| Compound | Symmetry | System | experimental value | Method | Remark | Result |
|---|---|---|---|---|---|---|
| CsCuSe₄Sm₂ | Cmcm | - | - | r2SCAN meta-GGA | 4f moments left out | net moment 0.00 μB/atom |
| CeRh3B2 | P6/mmm | - | ordered moment = 0.56 μB (CeCo3B2 type, for Ce, localized Ce 4f contribution only, polarized neutron diffraction), saturation moment per atom = 0.0633 μB (ground state) | r2SCAN meta-GGA | the magnetic order is undecided | largest atomic moment 0.88 μB; magnetisation 0.14 T; size of the spin polarisation at Fermi level 5 %; lead of parallel spins over the best other order 0.0 meV per magnetic atom |
| CrRu | Cmcm | - | - | r2SCAN meta-GGA | - | energy of formation 0.16 eV/atom |
| CN₄V₅ | Amm2 | - | - | DFT (PBE) | - | energy of formation -0.95 eV/atom |
| B₆Eu₂Ir₉ | P6/mmm | - | - | r2SCAN meta-GGA | - | bulk modulus 242 GPa |
| Ba₂LaO₆Os | R3̄ | - | - | HSE06 hybrid DFT | - | band gap by HSE06 2.10 eV |
| half-Heusler CdLiP | - | - | - | r2SCAN meta-GGA | - | net moment 0.00 μB/atom |
| Cs₂GaH₆Mn | P3̄m1 | - | - | r2SCAN meta-GGA | - | net moment 0.00 μB/atom |
| Fe₇NPd | I4̄m2 | - | - | r2SCAN meta-GGA | - | largest atomic moment 3.04 μB; magnetisation 2.21 T; size of the spin polarisation at Fermi level 48 %; lead of parallel spins over the best other order 126 meV per magnetic atom |
| PdPtSe₂ | Pmmm | - | - | r2SCAN meta-GGA | - | bulk modulus 101 GPa |
| B₄Ru₂TaV₃ | Amm2 | NM calculation | - | r2SCAN meta-GGA | - | bulk modulus 288 GPa |
| GeNiPtRh | Fmmm | - | - | r2SCAN meta-GGA | - | largest atomic moment 0.58 μB; magnetisation 0.20 T; size of the spin polarisation at Fermi level 37 %; lead of parallel spins over the best other order 8 meV per magnetic atom |